{"formula": "La2Ir3RhGe4", "sg": "P-4m2", "case": "neutral H interstitial, 30-atom cell, from the pure elements", "xc": "HSE06", "remark": "doubtful: it includes the strain energy of another functional's geometry", "defect formation energy [eV]": 0.32}
{"formula": "(010)-oriented orthorhombic Cd2HgO3 surface", "sg": "No. 44", "case": "16.2 Å film", "xc": "HISS+SOC", "calculated minimum direct band gap [eV]": 1.299}
{"formula": "orthorhombic Fe4Co", "sg": "No. 69", "xc": "HSE06", "electronic DOS in a window of about ±0.2 eV centered on the Fermi energy [states/eV per atom]": 0.367, "spin polarisation in the vicinity of the Fermi level [%]": -47.08, "maximum site-projected spin moment [Bohr magnetons]": 2.940}
{"formula": "SmCd2", "case": "slab cut parallel to the (10-10) plane, about 9 Å thick, with Li for the outermost Cd", "xc": "r2SCAN", "WF [eV]": 3.09}